DFT results

1. P21/c-ZrO$_{2}$, in-plane lattice fixed to the polar phase's (111) plane at +1% biaxial strain, most stable orientation of this phase: r2SCAN+rVV10 effective coordination number of zirconium 6.7, average bond length of Zr 2.136 Å, effective coordination number of oxygen 3.4, average bond length of O 2.132 Å